Computed values

formula & case & functional & shortest bond from adsorbate Cl to surface Ru [Å] & longest Ru-C bond length within the adsorbate [Å] & C-O bond length within the adsorbate [Å] & longest Ru-Cl bond length within the adsorbate [Å] \\
\hline
RuCl2(CO)3 adsorbed on Ru/Si-terminated CsCl-type RuSi(110) precovered with 4.1 I per nm² & 0.97 nm² cell & rev-vdW-DF2 & 2.51 & 1.91 & 1.15 & 2.46 \\